Simulation summary

formula  system  theory  remark  result
a-Al2O3 on (-201)-oriented β-Ga2O3  O vacancy (charge +2; 6.0 Å into the β-Ga2O3 from the interface; nearest its centre are Ga at 2.2 Å, Ga at 2.3 Å and Ga at 2.3 Å) in a stack  PBEsol on HSE06 geometries  atoms' shifts narrowly missed their lab check; one small model of the interface; the glass has partly ordered  defect-induced initial-state Ga 2p core-level shift for one atom 2.2 Å from the defect center 0.91 eV; mean initial-state Ga 2p core-level shift (CLS) in binding energy due to the defect for 2 atoms at 2.3 Å from its centre 0.92 eV; mean initial-state O 1s core-level shift (CLS) in binding energy due to the defect for 3 atoms at 2.5 Å from its centre 0.92 eV; mean initial-state O 1s core-level shift (CLS) in binding energy due to the defect for 2 atoms at 2.8 Å from its centre 0.64 eV; defect-induced O 1s core-level binding energy shift (initial-state approximation, mean of 2 atoms at 2.9 Å from the defect centre, lower-valued of 2 groups there) 0.28 eV; mean defect-induced chemical shift of the oxygen 1s binding energy (initial state, 2 atoms, higher-valued of 2 environments at 2.9 Å from the defect centre) 0.64 eV
SiO2 on polar-face GaN  N vacancy with added F (charge 0; 0.2 Å into the GaN from the interface at the Ga face (0001) of GaN; nearest its centre are F at 0.0 Å, Ga at 1.9 Å and Ga at 1.9 Å) in a stack  PBEsol on HSE06 geometries  atoms' shifts narrowly missed their lab check; one small model of the interface  defect-induced initial-state Ga 2p core-level shift for one atom 3.1 Å from the defect center 0.15 eV; defect-induced initial-state Ga 2p core-level shift for one atom 3.3 Å from the defect center 0.15 eV; defect-induced initial-state Si 2p core-level shift for one atom 3.4 Å from the defect center -0.49 eV; initial-state N 1s BE shift due to the defect for the atom with the lower of 2 distinct values 3.4 Å from its center 0.15 eV; defect-induced ΔEB(N 1s) (initial state, one atom 3.4 Å from the defect center, higher of 2 distinct values there) 0.31 eV; defect-induced initial-state O 1s core-level shift for one atom 3.4 Å from the defect center -0.30 eV